Simulation summary

* ordered Zr0.5Ti1.5As (I4mm, tetragonal), (001) slab: r2SCAN adsorption energy E_ads of F at the r2SCAN level -2.626 eV
* Li4Pd3Ga (Im-3m, cubic), (411) slab: r2SCAN surface energy per unit area 0.83 J/m2
* MgSn(BO3)2 (R-3, rhombohedral): derived from HSE06, and from the study of self-trapping (r2SCAN, with the carrier's self-interaction removed), with any spin-orbit correction calculated energy gap, corrected for any spin-orbit coupling, minus the depth of the self-trapped electron state below the CBM 3.71 eV
* Cu2CdSnTe4 (I-4, tetragonal), (213) slab: r2SCAN surface energy per unit area 0.38 J/m2
* KCdZn2(BO3)2F (P-31c, trigonal): r2SCAN depth of the in-gap state of the self-trapped hole 1.65 eV, STH binding energy 0.584 eV
* SrNiSn3 (I4mm), (112) surface: RPBE (remark: on the Ni side of (112), C next to Ni and Sr, O to Ni, Sn and Sr) DFT-RPBE energy of side-by-side CO2 dissociation products -0.28 eV
* Ti5Hg3 (Cmmm): r2SCAN largest site-resolved magnetic moment 1.08 Bohr magnetons, magnetic polarization J 0.54 T, magnitude of the spin polarization at the Fermi level 14 %, lowest energy among non-FM spin configurations, referenced to FM 12 meV per magnetic atom
* wurtzite-derived Zn3MoN4: r2SCAN mass density 5.97 g/cm^3, signed distance to the hull of all other phases (positive above) -128 meV per atom, atomisation energy per atom 4.01 eV per atom
* AgZnInSe3 (Cm, monoclinic), H_i: r2SCAN+rVV10, against HSE06's band edges formation energy of H_i⁺ at the VBM 0.82 eV
* Ca3La2Ag3RhF18 (P1, triclinic): PBE0 mean atomic volume 13.9 Å^3/atom
* ordered Mg0.5Zn0.5S (I-42d, tetragonal): r2SCAN formation energy from the elements -1.30 eV per atom
* LaCuSn2 (P4/nmm, tetragonal): r2SCAN mass density 7.18 g/cm^3, signed distance to the hull of all other phases (positive above) 105 meV per atom, atomisation energy per atom 4.08 eV per atom, density of states at the Fermi energy 0.60 per eV per atom
* MnGa2 (P-1, triclinic), (210) slab: r2SCAN work function φ 4.28 eV
* Mn4Co5Ga (P4/mmm, tetragonal): r2SCAN mass density 8.37 g/cm^3, signed distance to the hull of all other phases (positive above) 60 meV per atom, atomisation energy per atom 4.08 eV per atom, density of states at the Fermi energy 0.63 per eV per atom
* YZr2N3 (P-3m1, trigonal), (01-12) slab: r2SCAN work function φ 1.81 eV
* La4B6O15 (C2/c): r2SCAN magnetization M 0.00 μ_B/atom
* strontium azide (Sr(N3)2) (Fddd, orthorhombic): HSE06 calculated lowest direct bandgap 5.00 eV, calculated band gap with SOC 4.96 eV
* HfNF (R-3m): HSE06 calculated lowest direct bandgap 3.64 eV, calculated band gap with SOC 3.63 eV, mass density 10.12 g/cm^3, signed distance to the hull of all other phases (positive above) 62 meV per atom
* tetragonal zirconia, Zn_i: r2SCAN, against HSE06's band edges donor energy level below the bottom of the conduction band 0.78 eV, deepest defect energy level (above the VBM or below the CBM, whichever is closer) 0.78 eV
* strontium titanate (SrTiO3) (R3c, rhombohedral): HSE06 magnetization M 0.00 μ_B/atom
* La3Co2Al3 (Cmcm): r2SCAN mean atomic volume 22.0 Å^3/atom
* CrB-type HfAl (Cmcm), (010) surface: PBEsol surface energy per unit area 1.91 J/m2
* half-Heusler HfCoBi (F-43m), (110) surface, no spin: r2SCAN ionization energy 4.12 eV
* Sc3MnC4 (Immm, orthorhombic), He_i: r2SCAN change in total magnetic moment of the cell on adding one He atom 0.03 Bohr magnetons
* Mg4Ti2C (P-3m1, trigonal), (0001) slab: r2SCAN work function φ 4.06 eV
* SbSiTe3 (R-3): r2SCAN+rVV10 magnetization M 0.00 μ_B/atom
* Ti3S (Cmcm): RPBE (remark: −0.05 eV on another face) energy of adsorption of Cl minus that of OH using the Hammer–Hansen–Nørskov revised PBE (RPBE) functional -0.421 eV
* PbNi7B16O32 (C2): r2SCAN+U rigidity modulus 93 GPa, Young's modulus (Y) 239 GPa
* La3Ni2B2N3 (I4/mmm): r2SCAN incompressibility 153 GPa
* ordered In0.875Ga0.125P (F-43m, cubic), Li_i: a hydrogen-like model (on r2SCAN+rVV10's band mass) (remark: a hydrogen-like estimate) donor energy level below the bottom of the conduction band 0.01 eV, deepest defect energy level (above the VBM or below the CBM, whichever is closer) 0.01 eV
* ScPt8 (I4/mmm, tetragonal): r2SCAN+rVV10 calculated energy band gap 0.00 eV
* Cu2As2O7 (C2/c): r2SCAN largest site-resolved magnetic moment 0.70 Bohr magnetons, magnetic polarization J 0.00 T, lowest energy among non-FM spin configurations, referenced to FM -27 meV per magnetic atom